{"formula": "P_Al at the (211) twin boundary in θ-CuAl2", "case": "on an Al site at a distance of 1.7 Å from the grain boundary plane, 1 solute atom per 0.74 nm² of boundary", "xc": "DFT-r2SCAN", "remark": "not checked against measurements", "solute segregation energy, referenced to a substitutional site in bulk CuAl2 (negative values favour segregation) [eV]": 0.04}